Calculated properties

Task: estimate the DFT-r2SCAN result for Ba2GaGeN in P2_1/m, #11.
Answer: calculated energy gap 0.00 eV

Q: What does DFT-r2SCAN give for Tb2V2O7 in Fd-3m (remark: 4f moments left out)?
A: The magnetic moment is 0.18 μB per atom.